{"formula": "MgLa2Y", "sg": "I-4m2", "case": "(100) surface, 12.3 Å film", "xc": "DFT-r2SCAN", "mean distance to the closest neighbouring atom [Å]": 3.391, "vertical distance between the film's topmost and bottommost nuclei [Å]": 9.839, "minimum atomic pair distance r_min [Å]": 3.277}
{"formula": "cobalt silicide (Co3Si)", "sg": "I4/mcm, #140", "case": "(101) facet, 8.0 Å thick film", "xc": "DFT-HSE06", "total magnetic moment per atom [μ_B/atom]": 1.25}
{"formula": "intermetallic MgAg3", "sg": "C2/m, #12", "case": "neutral Mg_Ag defect (site 3 of 3), 32-atom supercell, Ag-rich conditions", "xc": "DFT-PBEsol", "E_form [eV]": 0.63}
{"formula": "Ag2SiSe3", "sg": "P21/c, #14", "xc": "DFT-r2SCAN", "formation enthalpy [eV per atom]": -0.34}
{"formula": "intermetallic Pu2Ni2Sn(100) surface", "sg": "P4/mbm, #127", "case": "7.0 Å thick film", "xc": "MACE-MPA-0 (machine-learned potential)", "remark": "not the ground state", "surface energy γ [J/m^2]": 1.23}
{"formula": "CuBO2(110) surface", "sg": "I-42d, #122", "case": "15.2 Å thick film", "xc": "SevenNet-0+D3(BJ) (machine-learned potential)", "surface energy γ [J/m^2]": 0.78}
{"formula": "hcp Ru", "sg": "P63/mmc", "xc": "DFT-r2SCAN", "a-axis length [Å]": 2.706, "lattice constant c [Å]": 4.271, "lab value": "a = 2.704, c = 4.282 Å (hcp, 298 K)"}
{"formula": "intermetallic SrCaMg2Ag4", "sg": "Pmm2, #25", "xc": "PET-OMat-S (machine-learned potential)", "remark": "doubtful: the cell and its end members may not have kept one structure", "SrCaAg6–SrCaMg6 mixing energy (Pmm2 endmembers as reference) [meV per atom]": -106.9}
{"formula": "PdAgSn4", "sg": "P4/mmm", "case": "(101) surface, 3.8 Å film", "xc": "r2SCAN+SOC", "remark": "doubtful: it includes the strain energy of another functional's geometry", "surface energy γ [J/m^2]": 0.51}
{"formula": "silver nickel oxide (AgNiO2)", "sg": "C2/c, #15", "case": "(001) facet, 5.0 Å thick film", "xc": "DFT-PBEsol", "E_vac − E_CBM [eV]": 5.05}
{"formula": "intermetallic BaPdAg2In4(10-10) surface", "sg": "R-3m, #166", "case": "4.0 Å thick film", "xc": "optPBE-vdW", "electronic density of states near the Fermi level (within about 0.2 eV) [states/eV per atom]": 0.728}
{"formula": "MgZnSi2O6(001) surface", "sg": "C2/c, #15", "case": "5.0 Å thick film", "xc": "DFT-r2SCAN", "surface energy γ [J/m^2]": 1.32}
{"formula": "silver lead tin chloride (Ag2PbSnCl6)", "sg": "R3, #146", "case": "Te_Cl defect (site 1 of 2), sublattice concentration 1/24", "xc": "DFT-PBEsol", "a-axis length [Å]": 7.058, "lattice constant c [Å]": 19.10, "⟨d⟩ from the doped site to its 4 NNs [Å]": 2.790, "change in average atomic volume [%]": 2.724}
{"formula": "intermetallic LaIr2In2(100) surface", "sg": "I4/mmm, #139", "case": "6.4 Å thick film", "xc": "HSEsol+SOC", "work function φ [eV]": 4.10}
{"formula": "intermetallic MnPd5Ga", "sg": "P4/mmm, #123", "case": "Ag_Pd defect (12-fold site), sublattice concentration 1/20", "xc": "DFT-PBEsol", "substitutional energy [eV]": 0.10}
{"formula": "LaZrSbO6", "sg": "P312", "xc": "MACE-MPA-0 (machine-learned potential)", "volume per atom [Å³ per atom]": 14.9}